| crystal | space group | case | theory | result |
|---|---|---|---|---|
| montroydite (mercury oxide) | Pnma, #62 | - | HSE06+D3 | distance from mercury to the furthest atom in its first coordination sphere 2.032 Å |
| monoclinic Hg2Zn3CdS5Se | Cm, #8 | +1.2% equibiaxial strain in (001) | HSE | distance from mercury to the furthest atom in its first coordination sphere 2.634 Å; strain component in the direction normal to (001) -0.950 % |